With r²SCAN+rVV10, we obtain for HfLi₂P₂ in P4̄m2, No. 115 a magnetization M of 0.0 μB/atom.
With DFT-HSE06, we obtain for SnCdAg₂Te₄ in I4̄2m, No. 121 a calculated lowest direct bandgap of 0.61 eV, a mass per unit volume of 5.83 g cm⁻³ and a formation energy ΔEcp relative to the most competing phases of -5 meV atom⁻¹.
With DFT-r2SCAN, we obtain for Ag₈Pd₃ in C2/m, No. 12 a volume of 17 Å³ per atom.
Calculations on ZrTiF6 in Fm-3m with r²SCAN+U yield a magnetization M of 0.0 μB/atom.